First-principles data

We ran HSE06 on Ag2P2O5F2 [C2/c] and found that its theoretical energy band gap is 3.94 eV. We ran r²SCAN+rVV10 on NaCaB$_5$O$_6$(OH)$_6$·5H$_2$O [P-1] and found that its elastic stiffness C24 is -6.4 GPa, its elastic stiffness C25 is 1.2 GPa, its elastic stiffness C26 is 4.9 GPa, its elastic stiffness C34 is -1.1 GPa, its elastic stiffness C35 is 0.5 GPa and its elastic stiffness C36 is 4.0 GPa. We ran r²SCAN+U shifted to the HSE06 gap on AlTiV$_2$O$_6$ (aluminum titanium vanadium oxide) [R3] and found that its real part of the refractive index at 589 nm with the electric field perpendicular to c is 2.86 and its n (E ∥ c, λ = 589 nm) is 2.39. When Cs$_3$Ce$_3$YS$_8$ (cesium cerium yttrium sulfide) [R-3m] is calculated with r²SCAN+rVV10, the net magnetic moment μ is 0.13 μB per atom. When Ca$_2$NiIr$_3$Ge$_4$ (calcium nickel iridium germanide) [P-4m2] is calculated with r²SCAN, the NN Ir–Ge separation is 2.45 Å, the NN Ni–Ge separation is 2.45 Å and the NN Ca–Ir separation is 3.19 Å. When AsP [C2/m] is calculated with r²SCAN+rVV10, the Bader volume averaged over As sites is 22.0 Å3 and the Bader volume averaged over P sites is 21.1 Å3. When Y$_2$NiAuC (yttrium nickel gold carbide) [P4/mmm] is calculated with r²SCAN, the average Bader charge of Y is 1.76 e, the average Bader charge of Ni is -0.19 e, the average Bader charge of Au is -1.69 e and the average Bader charge of C is -1.65 e. When C14H12Cl3N5Os [C2/c] is calculated with r²SCAN+rVV10, the E$_f$ is -0.07 eV atom⁻¹. When InSnBi2 [Fm-3m] is calculated with r²SCAN+rVV10, the number of 5s electrons per indium atom in filled states is 1.5, the In 5s-band center vs. E$_F$ (occupied states) is -4.54 eV, the number of 5p electrons per indium atom in filled states is 1.6, the number of 5s electrons per tin atom in filled states is 1.8, the Sn 5s-band center vs. E$_F$ (occupied states) is -6.44 eV and the number of 5p electrons per tin atom in filled states is 2.2. We ran HSE06 on Li5V(PO4)2F2 [P21/c] and found that its largest sphere-integrated V moment magnitude is 1.55 μ_B. We ran r²SCAN on TaMnB$_4$ (tantalum manganese boride) [P6/mmm] and found that its d ln μ/d ln V of the magnetic moment μ is 2.16 and its bulk modulus of elasticity is 186 GPa. We ran r²SCAN on BiCuO$_2$ (bismuth copper oxide) [P6$_3$/mmc] and found that its NN Cu–O separation is 1.80 Å and its NN Bi–O separation is 2.40 Å. When LiHI [Immm] is calculated with r²SCAN+rVV10, the hole effective mass along c is 0.76 mₑ, the m*$_h$,a is 2.8 mₑ and the effective mass of holes in the b direction is 3.0 mₑ. When Hf$_3$Ru$_3$Ge$_2$Si [P-62m] is calculated with r²SCAN, the plasma energy ħω_p is 4.02 eV, the root-mean-square Fermi velocity is 5.09 ×10⁵ m/s, the figure of merit ρ$_{0λ}$ is 16.4 ×10⁻¹⁶ Ω m², the ħω_p,min is 1.84 eV, the maximum plasma energy ħω_p is 6.45 eV and the product of bulk resistivity and mean free path (ρ$_{0λ}$) along the optimal axis is 6.83 ×10⁻¹⁶ Ω m². When Pt$_3$TeS$_8$ [R-3m] is calculated with r²SCAN+rVV10, the Pugh's ratio B/G is 1.89, the v$_l$ is 3.26 km s⁻¹, the shear wave velocity is 1.81 km s⁻¹, the average elastic wave velocity v$_m$ is 2.02 km s⁻¹, the Θ$_D$ is 218 K and the lower limit of lattice thermal conductivity is 0.50 W m-1 K-1. When RbIO$_2$Cl$_2$ [Cmcm] is calculated with r²SCAN+rVV10, the electron density-of-states effective mass is 3.8 mₑ, the effective density of states in the conduction band at 300 K is 1.8e+20 cm^-3, the splitting between the lowest and second-lowest conduction bands is 0.08 eV, the hole effective mass m$_h$* is 5.6 mₑ, the valence-band density-of-states effective mass is 13 mₑ and the effective density of states in the valence band at 300 K is 1.2e+21 cm^-3.